Computed values

At the HSE06 on r2SCAN geometries level, a Ga atom (neighbours O at 1.82, 1.87 and 1.92 Å; H at 1.54 Å; nearest metal Zn at 2.96 Å; 1.54 Å from the defect) at an O vacancy holding one H (charge -1; as H on metal; the missing O was bonded to 2 Ga and 1 Zn; nearest metals Zn at 1.7 Å, Ga at 1.7 Å, Ga at 2.1 Å, Zn at 3.4 Å and Ga at 3.5 Å) in amorphous gallium-zinc oxide (1:1 Ga:Zn) (remark: such values missed their lab check; a learned potential made the glass; metals trap two of the electrons) shows a ⁷¹Ga quadrupole coupling C_Q (eQV_zz/h) of -31.1 MHz and an electric field gradient asymmetry parameter of 0.29.
At the r2SCAN level, a Ga atom (bonded to 4 O; 2.90 Å from the defect) at interstitial H (charge +1; as a hydroxyl; nearest metals Ga at 2.4 Å, Ga at 2.5 Å, Ga at 2.9 Å, Ga at 3.0 Å and Ga at 3.0 Å) in amorphous Ga-Zn oxide (Ga:Zn = 5:1) (remark: such values missed their lab check; a learned potential made the glass) shows a ⁷¹Ga quadrupole coupling C_Q (eQV_zz/h) of -15.0 MHz and an electric field gradient asymmetry parameter of 0.18.
According to r2SCAN, a Ga atom (bonded to 5 O; 2.51 Å from the defect) at interstitial H (charge +1; as a hydroxyl; nearest metals Ga at 2.5 Å, Ga at 2.7 Å, Ga at 2.7 Å, In at 2.7 Å and Ga at 3.3 Å) in amorphous indium-gallium oxide (1:2 In:Ga) (remark: such values missed their lab check; a learned potential made the glass) has a ⁷¹Ga quadrupole coupling C_Q (eQV_zz/h) of -11.5 MHz and an electric field gradient asymmetry parameter of 0.42.
At the HSE06 on r2SCAN geometries level, a Ga atom (bonded to 4 O; 3.72 Å from the defect) at interstitial H (charge +1; as a hydroxyl; nearest metals Ga at 2.2 Å, Ga at 2.4 Å, Ga at 2.6 Å, Ga at 3.1 Å and Zn at 3.3 Å) in amorphous gallium-zinc oxide (2:1 Ga:Zn) (remark: such values missed their lab check; a learned potential made the glass) shows a ⁷¹Ga quadrupole coupling C_Q (eQV_zz/h) of 25.3 MHz.
According to LAK on r2SCAN geometries, a Ga atom (bonded to 4 O; 3.28 Å from the defect) at an O vacancy with one H 2.5 Å away (charge -1; as H on metal; the missing O was bonded to 3 Ga; the metals nearest to the vacant site are Ga at 1.1 Å, Ga at 1.6 Å, Ga at 2.5 Å, Ga at 3.1 Å and Ga at 3.4 Å) in amorphous form of Ga₂O₃ (remark: such values missed their lab check; a learned potential made the glass; metals trap two of the electrons) has a ⁷¹Ga quadrupole coupling C_Q (eQV_zz/h) of 23.1 MHz.
According to r2SCAN, a Ga atom (bonded to 4 O; to 5 O without the defect; 2.88 Å from the defect) at interstitial H (charge -1; as a hydroxyl; nearest metals Zn at 2.4 Å, Ga at 2.5 Å, In at 2.6 Å, Zn at 2.7 Å and Zn at 2.7 Å) in amorphous In-Ga-Zn-O (In:Ga:Zn = 1:4:1) (remark: such values missed their lab check; a learned potential made the glass; it may ionize in a larger cell; metals trap two of the electrons, and in HSE06 such forms are almost never as stable as charge +1) has a ⁷¹Ga quadrupole coupling C_Q (eQV_zz/h) of -29.3 MHz and an electric field gradient asymmetry parameter of 0.07.
According to r2SCAN, a Ga atom (bonded to 4 O; 2.46 Å from the defect) at an O vacancy holding two H (charge +2; as one H on metal and a hydroxyl; the missing O was bonded to 2 Ga and 1 Zn; nearest metals Ga at 1.9 Å, Ga at 1.9 Å, Ga at 2.9 Å, Zn at 3.0 Å and Zn at 3.3 Å) in amorphous gallium-zinc oxide (1:2 Ga:Zn) (remark: such values missed their lab check; a learned potential made the glass) has a ⁷¹Ga quadrupole coupling C_Q (eQV_zz/h) of -12.2 MHz and an electric field gradient asymmetry parameter of 0.78.
According to HSE06 on r2SCAN geometries, a Ga atom (bonded to 4 O at 1.84 to 1.87 Å) (the lower in coupling of 2 such) in amorphous In-Ga-Zn-O (In:Ga:Zn = 1:2:1) (sample 7, generated by quenching, no defect introduced) (remark: such values missed their lab check; a learned potential made the glass; the sign means little, as η is near 1) has a ⁷¹Ga quadrupole coupling C_Q (eQV_zz/h) of 10.2 MHz.
At the r2SCAN level, a Ga atom (neighbours O at 1.86, 1.89 and 1.92 Å; H at 1.56 Å; nearest metal In at 3.12 Å; 1.56 Å from the defect) at an O vacancy holding one H (charge +1; as H on metal; the missing O was bonded to 1 In and 2 Ga; nearest metals Ga at 1.8 Å, In at 2.3 Å, Ga at 3.0 Å, Ga at 3.6 Å and Ga at 3.7 Å) in amorphous indium-gallium oxide (1:5 In:Ga) (remark: such values missed their lab check; a learned potential made the glass; includes a lasting rearrangement of the glass) shows a ⁷¹Ga quadrupole coupling C_Q (eQV_zz/h) of -25.5 MHz and an electric field gradient asymmetry parameter of 0.78.
According to r2SCAN, a Ga atom (bonded to 4 O; 3.49 Å from the defect) at an O vacancy (charge 0; the missing O was bonded to 1 In, 2 Ga and 1 Zn; nearest metals Ga at 1.8 Å, In at 1.8 Å, Zn at 2.5 Å, Ga at 2.5 Å and Ga at 3.5 Å) in amorphous In-Ga-Zn-O (In:Ga:Zn = 3:2:1) (remark: such values missed their lab check; a learned potential made the glass) has a ⁷¹Ga quadrupole coupling C_Q (eQV_zz/h) of 2.2 MHz and an electric field gradient asymmetry parameter of 0.61.
According to LAK on r2SCAN geometries, a Ga atom (with a share of the trapped electrons; neighbours O at 1.88, 1.91 and 1.92 Å; nearest metal Zn at 2.56 Å; 1.56 Å from the defect) at an O vacancy (charge 0; the missing O was bonded to 1 Ga and 3 Zn; nearest metals Zn at 1.4 Å, Ga at 1.6 Å, Zn at 2.4 Å, Zn at 2.6 Å and Zn at 3.3 Å) in amorphous In-Ga-Zn-O (In:Ga:Zn = 1:3:6) (remark: such values missed their lab check; a learned potential made the glass; includes a lasting rearrangement of the glass) has a ⁷¹Ga quadrupole coupling C_Q (eQV_zz/h) of -20.3 MHz and an electric field gradient asymmetry parameter of 0.27.
At the r2SCAN level, a Ga atom (bonded to 4 O; 3.08 Å from the defect) at an O vacancy holding one H (charge -1; as H on metal; the missing O was bonded to 1 In, 2 Ga and 1 Zn; nearest metals In at 1.6 Å, Ga at 2.0 Å, Ga at 2.1 Å, Zn at 2.7 Å and Ga at 3.5 Å) in amorphous In-Ga-Zn-O (In:Ga:Zn = 2:3:1) (remark: such values missed their lab check; a learned potential made the glass; it may ionize in a larger cell; metals trap two of the electrons, and in HSE06 such forms are almost never as stable as charge +1) shows a ⁷¹Ga quadrupole coupling C_Q (eQV_zz/h) of -13.6 MHz and an electric field gradient asymmetry parameter of 0.61.